DFT results

At the PET-OMat-S (machine-learned potential) level, Ag3AsSSe3 (Cm) (remark: without LO-TO splitting) shows a highest zone-center phonon of 360 cm-1.
At the MACE-MPA-0 (machine-learned potential) level, MnCoNi14 (Amm2, orthorhombic) (remark: without LO-TO splitting) shows a highest zone-center phonon of 279 cm-1.
According to PET-OMat-S (machine-learned potential), Fe5BiSe4 (Immm) (remark: not the ground state; without LO-TO splitting) has a highest zone-center phonon of 237 cm-1.
At the PET-OMat-S (machine-learned potential) level, Zn4PbTe5 (R-3m, rhombohedral) (remark: without LO-TO splitting) shows a highest zone-center phonon of 131 cm-1.
According to HSE06+D3(BJ), TaF3Br (C2/m, monoclinic) (remark: without LO-TO splitting) has a highest zone-center phonon of 676 cm-1.
At the SevenNet-l3i5 (machine-learned potential) level, HgTlN3O6 (R3, rhombohedral) (remark: without LO-TO splitting) shows a highest zone-center phonon of 1328 cm-1.
At the EAM (force field) level, Co3Ag4Cu5 (P3m1, trigonal) (remark: without LO-TO splitting) shows a highest zone-center phonon of 290 cm-1.
According to SevenNet-0 (machine-learned potential), Pb2H3Br (P-3m1) (remark: doubtful: it relaxed to a cell whose proportions differ from the given one's by over 8%; without LO-TO splitting) has a highest zone-center phonon of 689 cm-1.
At the PET-MAD-S 1.6 (machine-learned potential) level, Al5N2Sb3 (Cm, monoclinic) (remark: without LO-TO splitting) shows a highest zone-center phonon of 699 cm-1.
At the SevenNet-l3i5 (machine-learned potential) level, PbHgSTe (I-4m2, tetragonal) (remark: without LO-TO splitting) shows a highest zone-center phonon of 137 cm-1.
At the MACE-MPA-0 (machine-learned potential) level, LaCoIr (Imma, orthorhombic) (at 20 gigapascals) (remark: without LO-TO splitting) shows a highest zone-center phonon of 253 cm-1.
According to SevenNet-0 (machine-learned potential), Sc3VIr4 (R-3m, rhombohedral) (remark: without LO-TO splitting) has a highest zone-center phonon of 218 cm-1.
According to PET-OMAD-S (machine-learned potential), Pd6InSb (P4/mmm) (remark: without LO-TO splitting) has a highest zone-center phonon of 204 cm-1.
At the PET-MAD-S 1.6 (machine-learned potential) level, CaSiF6 (R-3, rhombohedral) (remark: without LO-TO splitting) shows a highest zone-center phonon of 706 cm-1.
According to SevenNet-l3i5 (machine-learned potential), Ti3SiC (Pm-3m, cubic) (remark: without LO-TO splitting) has a highest zone-center phonon of 628 cm-1.
At the PBEsol level, Ga6As5Sb (P3m1, trigonal) (remark: without LO-TO splitting) shows a highest zone-center phonon of 266 cm-1.